Calculations on tetragonal ordered Mg0.2Hg0.4Cd0.4Te (I-4m2) with r²SCAN+rVV10 shifted to the HSE06 gap yield a n(0) of 2.89, a clamped-ion dielectric permittivity ε(∞) of 8.34, a n at 589 nm of 3.13, a static electronic birefringence of 0.041, a birefringence Δn at 589 nm of 0.039 and a direct-transition absorption onset at α = 1 × 10⁴ cm⁻¹ of 1.10 eV.
With r²SCAN+rVV10 shifted to the HSE06 gap, we obtain for Sr4BiSbBr2 (P2/m) a n(0) of 2.52, a clamped-ion dielectric permittivity ε(∞) of 6.37, a n at 589 nm of 3.04, a static electronic birefringence of 0.035, a birefringence Δn at 589 nm of 0.153 and a direct-transition absorption onset at α = 1 × 10⁴ cm⁻¹ of 1.43 eV.